Relaxed structures from a DFT study of a Ge vacancy near the interface of GeO2 on Ge(001)

They can include metastable forms and reference structures, such as a clean host or a free molecule. Learned potentials proposed many of the starting structures, and made any amorphous part.

A periodic cell (Ge247H12O126, charge -1, net moment 1 μB), relaxed in HSE06:
385
Lattice="11.3532 11.3532 0 -11.3532 11.3532 0 0.4811 -0.3806 28.5721" pbc="T T T"
O 8.177 13.343 0.032
H -7.05 9.304 0.085
H 4.369 9.284 0.098
O -6.344 16.181 0.159
O 4.974 16.223 0.172
O -5.551 11.894 0.573
O 5.809 11.888 0.581
O -2.775 8.234 0.822
O -2.774 19.572 0.832
O -8.195 14.174 0.869
O 3.155 14.174 0.863
H -0.188 5.419 1.042
H -0.199 16.785 1.053
Ge 2.034 7.411 1.312
Ge -1.591 9.474 1.339
Ge -4.16 12.706 1.335
Ge 2.013 18.761 1.323
Ge 7.208 12.671 1.354
Ge -1.59 20.803 1.365
Ge -7.509 9.161 1.521
Ge 3.874 9.153 1.524
Ge -9.385 12.997 1.473
Ge 1.969 12.993 1.47
Ge -1.168 4.362 1.558
Ge -7.076 15.372 1.552
Ge 4.266 15.374 1.552
Ge -1.17 15.713 1.556
Ge -3.906 7.123 1.678
Ge -3.896 18.451 1.691
Ge 0.197 8.382 2.674
Ge 8.587 11.133 2.726
Ge -8.313 11.167 2.747
Ge -2.755 11.19 2.679
Ge 3.057 11.162 2.732
Ge 0.182 19.715 2.713
Ge 0.164 2.734 2.78
Ge 2.94 5.62 2.793
Ge 0.166 14.087 2.779
Ge 5.915 14.119 2.845
Ge 2.923 16.974 2.796
Ge 5.736 8.328 2.905
Ge -5.624 8.372 2.888
Ge -5.449 14.119 2.866
Ge -2.621 5.592 3.041
Ge -2.623 16.92 3.062
Ge -1.293 12.607 4.12
Ge 10.059 12.592 4.111
Ge 1.534 4.181 4.219
Ge -9.845 9.862 4.178
Ge -4.181 9.89 4.213
Ge 1.526 9.861 4.165
Ge -6.877 12.597 4.198
Ge 4.511 12.578 4.173
Ge 1.532 15.522 4.231
Ge -4.097 4.154 4.327
Ge 4.411 6.877 4.327
Ge -1.147 7.041 4.28
Ge 7.195 9.77 4.271
Ge 4.394 18.26 4.295
Ge -1.149 18.353 4.323
Ge -4.099 15.491 4.36
Ge 3.045 14.06 5.538
Ge -2.647 2.676 5.619
Ge -8.392 8.419 5.606
Ge 2.96 8.402 5.602
Ge -2.682 8.467 5.58
Ge 0.118 11.243 5.603
Ge -8.353 14.063 5.568
Ge 0.082 22.576 5.618
Ge 0.186 5.579 5.7
Ge 5.858 11.22 5.696
Ge -5.498 11.299 5.732
Ge -2.652 14.015 5.661
Ge 0.187 16.906 5.746
Ge 5.818 16.897 5.721
Ge -2.7 19.659 5.724
Ge -5.556 16.837 5.783
Ge -1.26 4.132 7.045
Ge -4.085 7.033 7.017
Ge -6.961 9.831 7.038
Ge 4.429 9.763 7.043
Ge 1.623 12.644 6.956
Ge -9.816 12.666 6.977
Ge 1.585 7.003 7.088
Ge -1.307 9.867 7.054
Ge 7.29 12.644 7.074
Ge -6.969 15.394 7.134
Ge -1.241 15.434 7.101
Ge 4.404 15.451 7.07
Ge 1.612 18.345 7.094
Ge -1.307 21.158 7.077
Ge -4.135 12.768 7.181
Ge -4.066 18.13 7.248
Ge -2.689 5.588 8.419
Ge 0.122 8.423 8.449
Ge 3.008 11.225 8.404
Ge -8.397 11.266 8.409
Ge 0.254 14.036 8.427
Ge 0.168 2.725 8.457
Ge 2.989 5.563 8.482
Ge 5.84 8.336 8.491
Ge -5.502 8.436 8.453
Ge 8.668 11.228 8.52
Ge -2.683 11.3 8.499
Ge 5.853 14.06 8.47
Ge 3.026 16.913 8.497
Ge 0.129 19.729 8.467
Ge -5.423 14.312 8.727
Ge -2.676 16.547 8.799
Ge -4.096 4.181 9.842
Ge -9.783 9.828 9.835
Ge 1.575 9.84 9.824
Ge 4.404 12.641 9.846
Ge -6.974 12.71 9.801
Ge -1.239 1.31 9.89
Ge 1.566 4.139 9.9
Ge 4.439 6.927 9.924
Ge -6.892 7 9.879
Ge -1.293 6.995 9.865
Ge 7.239 9.787 9.906
Ge -4.116 9.872 9.897
Ge -1.225 12.727 9.871
Ge 1.594 15.491 9.898
Ge -1.274 18.274 9.892
Ge -2.659 14.498 10.896
Ge -5.426 16.667 11.066
Ge -2.662 2.787 11.25
Ge -5.579 11.325 11.249
Ge 0.179 -0.138 11.285
Ge 2.996 2.709 11.317
Ge -5.501 5.563 11.3
Ge 0.123 5.572 11.277
Ge 8.657 8.347 11.313
Ge -2.699 8.425 11.295
Ge 2.999 8.429 11.255
Ge -8.307 8.475 11.253
Ge 5.782 11.222 11.278
Ge 0.194 11.256 11.265
Ge 3.037 14.072 11.302
Ge 0.213 16.96 11.313
Ge -4.13 12.973 12.364
Ge 7.174 6.861 12.611
Ge 1.56 7.021 12.628
Ge 7.199 12.735 12.568
Ge 1.651 18.397 12.647
Ge 1.6 1.258 12.716
Ge -1.267 4.17 12.739
Ge 4.412 4.197 12.681
Ge -4.12 6.999 12.717
Ge 4.372 9.827 12.748
Ge 10.121 9.786 12.678
Ge -6.954 9.898 12.742
Ge -1.232 9.852 12.666
Ge 1.64 12.614 12.703
Ge 4.437 15.509 12.734
Ge -1.251 15.55 12.674
Ge -2.728 11.474 13.752
Ge 8.622 11.307 13.88
Ge 0.219 14.066 14.026
Ge 0.2 2.695 14.083
Ge -2.694 5.616 14.148
Ge 2.944 5.619 14.068
Ge 5.774 8.321 14.08
Ge -5.567 8.422 14.12
Ge 0.212 8.408 14.111
Ge -5.503 14.122 14.073
Ge 5.857 14.068 14.135
Ge -2.687 16.968 14.104
Ge 2.998 16.978 14.094
Ge 0.246 19.743 14.115
Ge 3 11.243 14.262
Ge -8.368 11.259 14.265
Ge -4.045 9.987 15.207
Ge 7.292 9.828 15.266
Ge -1.295 12.663 15.322
Ge 10.044 12.613 15.364
Ge 1.599 4.146 15.481
Ge -4.103 4.172 15.548
Ge -1.209 7.001 15.538
Ge -4.099 15.541 15.523
Ge 1.613 15.495 15.458
Ge -1.19 18.327 15.511
Ge 4.257 7.039 15.589
Ge 4.519 12.626 15.64
Ge -6.825 12.66 15.595
Ge 4.296 18.419 15.609
Ge 1.549 9.795 15.693
Ge 1.548 21.146 15.711
Ge 9.158 8.95 16.535
Ge -2.208 9.022 16.488
Ge -0.464 10.821 16.666
Ge 10.879 10.782 16.709
Ge -2.422 2.895 16.778
Ge 5.635 5.475 16.847
Ge -2.413 14.275 16.762
Ge 3.331 3.065 16.885
Ge -0.036 5.296 16.875
Ge 6.026 11.113 16.863
Ge -5.332 11.174 16.86
Ge 3.323 14.409 16.893
Ge -0.017 16.642 16.85
Ge 5.64 16.828 16.859
O -1.278 4.116 17.3
Ge 2.939 8.416 17.256
O -1.258 15.475 17.309
Ge 2.945 19.769 17.264
O 4.488 4.275 17.489
O 4.47 15.638 17.48
H 6.951 11.941 17.756
H -4.446 12.018 17.776
O -2.963 8.867 18.099
H 0.558 5.665 18.215
O -4.939 6.397 18.168
O 6.397 6.416 18.152
O 8.431 8.795 18.154
H 0.601 17.032 18.174
Ge -6.645 9.741 18.349
O -0.492 11.539 18.302
O 10.825 11.495 18.346
O -2.883 13.531 18.306
O 8.456 13.516 18.324
O 2.564 2.461 18.364
Ge 4.703 9.725 18.371
O 2.544 13.832 18.375
O 2.075 7.455 18.549
O 2.114 18.792 18.569
O -7.364 11.082 19.25
O -0.691 7.548 19.284
O 3.984 11.075 19.259
O -0.658 18.835 19.34
Ge -2.173 8.45 19.591
O -5.841 8.73 19.573
O 5.52 8.723 19.592
O 6.749 15.247 19.566
O -4.599 15.253 19.557
Ge -2.142 19.734 19.648
Ge -4.986 7.22 19.706
Ge 6.37 7.207 19.708
O 1.104 9.745 19.687
O 1.113 21.068 19.674
Ge 0.941 8.014 19.768
Ge -3.097 14.372 19.808
Ge 8.25 14.365 19.822
Ge 0.975 19.337 19.791
Ge -0.265 10.818 19.861
Ge 11.092 10.77 19.897
Ge 2.63 2.949 20.033
Ge 2.624 14.317 20.043
O -1.708 3.979 20.184
O -1.711 15.345 20.187
O 3.86 4.154 20.275
O 3.863 15.517 20.278
O 1.128 3.719 20.435
O -3.388 7.507 20.387
O 7.965 7.455 20.418
O -1.656 9.901 20.424
O 9.726 9.832 20.484
O 1.131 15.099 20.452
Ge -5.838 15.761 20.698
Ge 5.517 15.771 20.705
O -5.694 6.142 20.902
O 5.645 6.132 20.895
Ge -7.355 11.575 20.905
Ge 3.99 11.583 20.911
O 0.167 12.077 20.948
O 0.193 0.675 20.973
O -8.446 12.918 21.049
O 2.895 12.923 21.048
O -3.313 13.265 21.137
O 8.033 13.27 21.159
Ge -0.374 3.858 21.295
O -5.738 12.05 21.35
Ge -0.379 15.233 21.299
O 1.204 7.565 21.433
O 5.603 12.068 21.355
O 1.244 18.922 21.465
O -7.821 10.23 21.898
O 3.531 10.238 21.906
O -0.426 5.372 22.108
Ge -4.766 13.274 22.104
Ge 6.574 13.288 22.118
O -0.43 16.754 22.101
O -5.461 14.878 22.159
O 5.889 14.896 22.171
O -0.64 2.696 22.559
O -5.667 8.398 22.589
O 5.69 8.404 22.593
Ge -0.079 12.433 22.634
O -0.64 14.076 22.569
Ge -0.061 1.061 22.651
Ge 0.426 6.716 22.757
Ge 0.434 18.078 22.776
Ge -6.913 9.497 23.185
Ge 4.442 9.501 23.188
O -1.227 11.306 23.245
O 10.153 11.286 23.274
O -0.909 7.52 23.599
O -0.903 18.886 23.613
O 1.347 0.999 23.677
O 3.407 2.901 23.659
O -3.652 6.409 23.704
O 1.323 12.348 23.669
O -4.364 12.893 23.739
O 3.416 14.219 23.653
O -3.647 17.764 23.702
O 1.722 6.276 23.842
Ge -5.237 7.164 23.777
Ge 6.12 7.166 23.776
O 6.968 12.909 23.754
O 1.719 17.627 23.871
O 4.673 6.145 23.968
O 4.669 17.498 23.975
H 3.923 3.602 24.067
O -8.101 8.63 24.122
O 3.252 8.629 24.118
O -6.287 10.815 24.14
H 3.918 14.935 24.051
O 5.06 10.816 24.152
Ge 3.187 6.941 24.545
Ge 2.111 2.254 24.617
Ge -2.118 6.706 24.599
O -3.4 10.382 24.603
O 7.945 10.397 24.601
Ge -4.766 11.465 24.644
Ge 2.11 13.589 24.61
Ge -2.114 18.057 24.6
Ge 3.188 18.297 24.56
Ge 6.577 11.476 24.654
O 0.955 3.518 24.913
Ge -1.794 11.066 24.884
Ge 9.549 11.076 24.904
O 0.983 14.876 24.918
O -1.328 5.238 25.131
O -1.31 16.588 25.106
O -5.31 8.214 25.18
O 6.047 8.209 25.185
O -0.878 9.78 25.599
O 10.423 9.787 25.663
H -1.803 12.339 25.707
H 9.535 12.361 25.707
Ge -0.138 4.299 26.005
O -2.621 7.622 26.011
O -8.551 12.889 26.046
O 2.799 12.86 26.035
Ge -0.126 15.654 25.995
O -2.626 18.948 26.025
O 3.061 6.688 26.269
O -4.916 12.008 26.295
O 6.429 12.017 26.306
O 3.07 18.05 26.286
Ge -4.255 7.993 26.534
Ge 7.098 7.989 26.542
O -9.687 10.242 26.477
O 1.691 10.204 26.494
O -1 3.011 26.824
O -0.987 14.366 26.814
Ge 0.179 9.45 26.918
O 0.49 19.109 26.943
Ge 0.178 20.815 26.939
O 0.478 7.742 26.956
Ge -8.691 11.517 27.094
Ge 2.666 11.5 27.098
O 0.839 5.11 27.213
O 0.835 16.473 27.211
O -4.931 6.576 27.279
O 6.401 6.601 27.317
Ge 1.739 6.615 27.441
O -7.151 10.767 27.439
Ge 1.736 17.975 27.446
O -4.461 9.432 27.496
O 6.911 9.443 27.486
O 4.207 10.762 27.462
Ge -5.414 10.92 27.553
Ge 5.944 10.918 27.56
O -3.285 4.28 27.735
O -3.243 15.694 27.693
Ge -2 14.576 28.24
Ge -2.003 3.198 28.26
O -0.533 9.912 28.447
Ge -4.418 5.404 28.472
O -9.546 11.999 28.532
O 1.804 11.995 28.529
Ge -4.407 16.756 28.472
O -0.494 21.25 28.495
O -2.746 13.012 28.567

A periodic cell (Ge247H12O126, charge -2), relaxed in HSE06:
385
Lattice="11.3532 11.3532 0 -11.3532 11.3532 0 0.4811 -0.3806 28.5721" pbc="T T T"
O 8.18 13.324 0.029
H -7.075 9.289 0.071
H 4.37 9.277 0.103
O -6.347 16.169 0.156
O 4.97 16.211 0.168
O -5.554 11.887 0.569
O 5.807 11.881 0.581
O -2.775 8.216 0.814
O -2.779 19.562 0.828
O -8.196 14.161 0.868
O 3.16 14.157 0.855
H -0.193 5.4 1.034
H -0.203 16.773 1.05
Ge 2.037 7.402 1.318
Ge -1.594 9.459 1.334
Ge -4.161 12.696 1.335
Ge 2.004 18.748 1.327
Ge 7.209 12.659 1.357
Ge -1.593 20.79 1.368
Ge -7.517 9.144 1.513
Ge 3.876 9.144 1.529
Ge -9.386 12.983 1.474
Ge 1.97 12.983 1.471
Ge 4.263 15.362 1.55
Ge -1.168 4.343 1.558
Ge -7.076 15.358 1.552
Ge -1.171 15.703 1.561
Ge -3.901 7.096 1.669
Ge -3.898 18.441 1.696
Ge 0.196 8.372 2.675
Ge 8.585 11.12 2.731
Ge -8.315 11.151 2.743
Ge -2.756 11.174 2.671
Ge 3.056 11.152 2.736
Ge 0.174 19.7 2.72
Ge 0.167 2.72 2.783
Ge 2.941 5.607 2.796
Ge 0.164 14.072 2.778
Ge 5.915 14.112 2.845
Ge 2.911 16.955 2.796
Ge -5.628 8.338 2.865
Ge 5.735 8.315 2.913
Ge -5.451 14.106 2.869
Ge -2.615 5.577 3.043
Ge -2.627 16.906 3.067
Ge -1.296 12.594 4.116
Ge 10.059 12.58 4.114
Ge 1.544 4.161 4.226
Ge -4.186 9.849 4.182
Ge 1.527 9.849 4.169
Ge -6.88 12.577 4.195
Ge 4.51 12.572 4.175
Ge 1.518 15.511 4.239
Ge 1.504 21.204 4.178
Ge -4.097 4.145 4.329
Ge 4.413 6.86 4.335
Ge -1.138 7.023 4.284
Ge 7.192 9.759 4.279
Ge 4.384 18.245 4.289
Ge -1.158 18.341 4.332
Ge -4.1 15.476 4.367
Ge 3.039 14.052 5.54
Ge -2.644 2.67 5.622
Ge 2.965 8.391 5.608
Ge -2.679 8.451 5.571
Ge 0.116 11.232 5.602
Ge -8.333 14.057 5.582
Ge 2.949 19.752 5.606
Ge 0.081 22.567 5.622
Ge 0.203 5.568 5.707
Ge -5.497 11.242 5.691
Ge 5.857 11.214 5.701
Ge -2.663 13.983 5.662
Ge 5.814 16.89 5.719
Ge -2.709 19.647 5.737
Ge -5.562 16.814 5.795
Ge 0.161 16.883 5.761
Ge -1.252 4.125 7.047
Ge -4.086 7.025 7.014
Ge -6.971 9.814 7.027
Ge 1.613 12.642 6.96
Ge -9.809 12.656 6.974
Ge 1.616 6.977 7.104
Ge -1.299 9.843 7.051
Ge 4.428 9.76 7.05
Ge 7.291 12.64 7.077
Ge -4.168 12.704 7.131
Ge -1.286 15.425 7.123
Ge 4.398 15.446 7.071
Ge 1.591 18.332 7.096
Ge -1.312 21.152 7.08
Ge -6.92 15.338 7.171
Ge -4.085 18.124 7.261
Ge -2.684 5.585 8.417
Ge -5.506 8.43 8.448
Ge 0.141 8.409 8.445
Ge 3.003 11.225 8.404
Ge -8.393 11.259 8.411
Ge 0.235 14.031 8.427
Ge 0.183 2.723 8.459
Ge 3.042 5.548 8.5
Ge 5.828 8.335 8.508
Ge 8.668 11.227 8.527
Ge -2.684 11.283 8.47
Ge 5.85 14.058 8.47
Ge 3.015 16.907 8.497
Ge 0.112 19.72 8.479
Ge -5.287 14.275 8.727
Ge -2.73 16.538 8.845
Ge -6.942 12.721 9.749
Ge -4.095 4.181 9.84
Ge -9.789 9.824 9.828
Ge 1.575 9.84 9.831
Ge 4.399 12.642 9.849
Ge -1.233 1.314 9.889
Ge 1.587 4.14 9.898
Ge -6.899 6.998 9.875
Ge -1.284 6.991 9.863
Ge 7.239 9.789 9.914
Ge -4.114 9.87 9.887
Ge -1.249 12.719 9.864
Ge 1.576 15.49 9.897
Ge -1.305 18.277 9.903
Ge 4.471 6.917 9.978
Ge -2.701 14.497 10.858
Ge -5.271 16.702 11.04
Ge -2.657 2.792 11.248
Ge -8.315 8.474 11.25
Ge -5.587 11.327 11.229
Ge 0.195 -0.124 11.286
Ge 3.053 2.73 11.297
Ge -5.505 5.563 11.295
Ge 0.139 5.575 11.274
Ge -2.697 8.424 11.286
Ge 3.007 8.436 11.251
Ge 8.649 8.363 11.346
Ge 5.78 11.227 11.283
Ge 0.182 11.26 11.251
Ge 3.026 14.076 11.3
Ge 0.194 16.965 11.312
Ge -4.145 12.977 12.353
Ge 4.472 4.263 12.632
Ge 1.569 7.033 12.629
Ge 7.2 12.745 12.568
Ge 1.64 18.399 12.642
Ge 1.634 1.283 12.694
Ge -1.258 4.177 12.733
Ge 7.125 6.927 12.659
Ge -4.12 6.999 12.709
Ge 10.127 9.81 12.681
Ge -6.953 9.902 12.729
Ge -1.236 9.856 12.66
Ge 1.618 12.626 12.698
Ge 4.43 15.513 12.732
Ge -1.294 15.562 12.653
Ge 4.363 9.843 12.76
Ge -2.736 11.482 13.74
Ge 8.631 11.332 13.888
Ge 0.191 14.088 14.009
Ge 0.223 2.708 14.069
Ge -2.692 5.619 14.142
Ge 2.97 5.626 14.05
Ge -5.568 8.426 14.109
Ge 0.212 8.415 14.104
Ge 5.776 8.383 14.131
Ge -5.507 14.15 14.056
Ge 5.854 14.075 14.135
Ge -2.703 17.005 14.098
Ge 2.991 16.985 14.088
Ge 0.245 19.755 14.115
Ge -8.36 11.271 14.254
Ge 2.985 11.262 14.258
Ge -4.048 9.992 15.197
Ge 7.292 9.888 15.302
Ge -1.306 12.673 15.313
Ge 10.067 12.634 15.36
Ge 1.598 15.505 15.449
Ge -4.101 4.176 15.547
Ge 1.611 4.167 15.468
Ge -1.21 7.011 15.528
Ge -4.098 15.558 15.514
Ge -1.196 18.341 15.513
Ge 4.254 7.055 15.594
Ge 4.506 12.64 15.64
Ge -6.821 12.679 15.582
Ge 4.294 18.425 15.6
Ge 1.544 9.804 15.692
Ge 1.555 21.159 15.702
Ge -2.212 9.03 16.48
Ge 9.16 8.97 16.538
Ge -0.471 10.832 16.657
Ge 10.888 10.795 16.706
Ge -2.405 2.91 16.775
Ge 5.634 5.486 16.844
Ge -5.333 11.185 16.848
Ge -2.418 14.289 16.755
Ge -0.023 16.655 16.85
Ge 3.333 3.079 16.879
Ge -0.029 5.31 16.861
Ge 6.018 11.16 16.898
Ge 3.31 14.424 16.886
Ge 5.636 16.833 16.852
O -1.274 4.139 17.309
Ge 2.935 8.421 17.255
O -1.257 15.48 17.312
Ge 2.946 19.777 17.256
O 4.488 4.287 17.493
O 4.46 15.651 17.479
H -4.442 12.018 17.77
H 6.892 12.012 17.818
O -2.964 8.869 18.095
H 0.571 5.693 18.197
O -4.942 6.398 18.165
O 6.403 6.417 18.158
O 8.435 8.811 18.159
H 0.6 17.034 18.176
Ge -6.641 9.747 18.338
O -0.501 11.549 18.297
O 10.838 11.506 18.347
O -2.884 13.539 18.302
O 8.474 13.525 18.322
O 2.571 2.468 18.361
Ge 4.695 9.734 18.369
O 2.536 13.844 18.373
O 2.079 7.471 18.566
O 2.114 18.805 18.568
O -7.362 11.084 19.247
O -0.692 7.557 19.295
O 3.966 11.074 19.27
O -0.658 18.846 19.349
Ge -2.176 8.457 19.588
O -5.841 8.736 19.568
O 5.515 8.73 19.591
O 6.747 15.244 19.562
O -4.603 15.254 19.559
Ge -4.987 7.225 19.699
Ge 6.37 7.217 19.707
O 1.095 9.762 19.696
Ge -2.142 19.746 19.652
O 1.117 21.077 19.692
Ge 0.94 8.03 19.776
Ge -3.098 14.374 19.804
Ge 8.251 14.367 19.819
Ge 0.977 19.345 19.792
Ge -0.277 10.83 19.856
Ge 11.095 10.781 19.897
Ge 2.632 2.952 20.029
Ge 2.62 14.323 20.041
O -1.715 3.986 20.196
O -1.715 15.35 20.189
O 3.858 4.161 20.287
O 3.862 15.517 20.282
O 1.127 3.717 20.432
O -3.391 7.513 20.385
O 7.963 7.471 20.423
O -1.667 9.912 20.419
O 9.727 9.845 20.488
O 1.132 15.11 20.461
Ge -5.837 15.767 20.7
Ge 5.518 15.774 20.7
O -5.692 6.145 20.897
O 5.651 6.138 20.899
Ge -7.354 11.576 20.901
Ge 3.979 11.587 20.917
O 0.15 12.092 20.943
O 0.187 0.69 20.974
O -8.444 12.92 21.046
O 2.886 12.929 21.05
O -3.312 13.267 21.135
O 8.028 13.268 21.155
Ge -0.372 3.862 21.295
Ge -0.382 15.239 21.3
O 1.202 7.586 21.444
O -5.739 12.052 21.351
O 5.594 12.072 21.36
O 1.248 18.921 21.465
O -7.818 10.23 21.896
O 3.522 10.246 21.92
O -0.418 5.381 22.099
Ge -4.766 13.277 22.102
Ge 6.571 13.291 22.116
O -0.436 16.759 22.104
O -5.458 14.882 22.16
O 5.891 14.902 22.168
O -0.634 2.707 22.566
O -5.664 8.395 22.591
O 5.689 8.41 22.595
Ge -0.084 12.44 22.632
O -0.641 14.085 22.574
Ge -0.06 1.069 22.653
Ge 0.429 6.722 22.759
Ge 0.435 18.08 22.774
Ge -6.912 9.495 23.182
Ge 4.439 9.503 23.194
O -1.229 11.312 23.245
O 10.155 11.295 23.278
O -0.908 7.517 23.605
O -0.899 18.889 23.616
O 1.35 1 23.675
O 3.414 2.898 23.662
O -3.65 6.404 23.707
O 1.321 12.349 23.664
O -4.365 12.891 23.738
O 3.414 14.219 23.656
O -3.644 17.768 23.697
O 1.727 6.274 23.84
Ge -5.236 7.161 23.778
Ge 6.122 7.168 23.773
O 6.964 12.912 23.754
O 1.72 17.624 23.869
O 4.676 6.145 23.963
O 4.67 17.496 23.975
H 3.928 3.602 24.068
O -8.099 8.627 24.119
O 3.255 8.627 24.125
O -6.285 10.811 24.138
H 3.914 14.937 24.054
O 5.06 10.816 24.159
Ge 3.191 6.937 24.547
Ge 2.117 2.252 24.618
Ge -2.116 6.7 24.602
O -3.398 10.378 24.596
O 7.945 10.4 24.595
Ge -4.764 11.461 24.641
Ge 2.108 13.587 24.61
Ge -2.112 18.056 24.599
Ge 3.188 18.294 24.562
Ge 6.577 11.478 24.655
O 0.963 3.518 24.917
Ge -1.793 11.062 24.884
Ge 9.549 11.078 24.906
O 0.981 14.872 24.92
O -1.326 5.23 25.13
O -1.311 16.584 25.102
O -5.307 8.209 25.183
O 6.049 8.204 25.186
O -0.873 9.774 25.59
O 10.42 9.787 25.664
H -1.805 12.329 25.715
H 9.531 12.361 25.712
Ge -0.136 4.293 26.008
O -2.619 7.617 26.014
O -8.544 12.883 26.044
O 2.796 12.854 26.033
Ge -0.131 15.65 25.995
O -2.625 18.944 26.024
O 3.068 6.673 26.268
O -4.912 11.998 26.294
O 6.434 12.014 26.309
O 3.068 18.046 26.286
Ge -4.254 7.98 26.539
Ge 7.098 7.981 26.544
O -9.691 10.24 26.471
O 1.692 10.199 26.487
O -0.996 3 26.822
O -0.993 14.362 26.813
O 0.488 7.731 26.933
Ge 0.183 9.439 26.91
O 0.491 19.104 26.93
Ge 0.177 20.81 26.939
Ge -8.69 11.51 27.092
Ge 2.667 11.493 27.097
O 0.84 5.104 27.215
O 0.831 16.469 27.208
O -4.925 6.557 27.272
O 6.402 6.591 27.316
Ge 1.745 6.608 27.444
O -7.15 10.757 27.427
O 4.209 10.753 27.45
Ge 1.733 17.971 27.449
O -4.462 9.421 27.498
O 6.914 9.438 27.484
Ge -5.414 10.91 27.552
Ge 5.945 10.912 27.561
O -3.292 4.25 27.719
O -3.245 15.687 27.694
Ge -2.003 14.569 28.243
Ge -2.003 3.181 28.259
O -0.531 9.893 28.438
Ge -4.413 5.38 28.465
O -9.548 11.994 28.526
O 1.806 11.983 28.528
Ge -4.41 16.747 28.477
O -0.492 21.237 28.496
O -2.75 13.004 28.563
